| compound | space group | system | theory | density of states within about 0.2 eV of the Fermi level [states/eV per atom] | energy relative to the unstrained cell [meV/atom] | uniaxial stress, positive in tension [GPa] |
|---|---|---|---|---|---|---|
| O3 W1 Zn1 | R-3c | +0.5% uniaxial strain along [11-20] | DFT-PBEsol | 0.409 | 0.182 | 1.245 |
| Si4 Ta1 W1 | Cmmm | -1.5% uniaxial strain along [001] | DFT-r2SCAN | 0.224 | 4.580 | -6.936 |